Calculated properties

formula  method  remark  interlayer adhesion energy [meV Å⁻²]  d_interlayer [Å]  interlayer dipole step [eV]
Mo0.5W0.5Se2/HfSSe heterobilayer  r²SCAN+rVV10  -  15.7  3.52  -0.0546
SrFI/HfSSe heterobilayer  r²SCAN+rVV10  -  10.7  3.64  -0.0937
WSe2/SnS heterobilayer  r²SCAN+rVV10  -  18.9  3.43  0.00103
WSi2N4/PtSe2 heterobilayer  r²SCAN+rVV10  -  16.8  3.45  -0.163
MoSeS/MoTe2 heterobilayer  r²SCAN+rVV10  -  17.4  3.62  0.127
SnS2/SnS heterobilayer  r²SCAN+rVV10  unreliable, as it has next to no gap  16.0  3.30  0.239
BN/BiTeCl heterobilayer  r²SCAN+rVV10  -  11.9  3.34  -0.0338
Mo0.25W0.75Te2/MoSe2 heterobilayer  r²SCAN+rVV10  -  17.4  3.69  -0.0921